DFT results

Crystal  Case  Functional  Remark  Isotropic part a_iso of the ¹⁸¹Ta hyperfine tensor [MHz]
monoclinic ZrO₂  nearest-neighbor Ta(Zr)–Hᵢ pair, charge -1, spin 1/2, about C1 symmetry, nucleus: Ta with 1 H at 1.81 Å and 7 O at 2.07 to 2.32 Å, part of the defect and with the most spin  DFT-HSE06  transition-metal guests' couplings missed their lab check; much of the isotropic part may be the PAW potential's error; the PAW potential made test molecules' isotropic parts too large; the orbital term is left out, and may be large; the isotropic part lacks core polarization; in a test radical the isotropic part was over 25% off the all-electron value  -495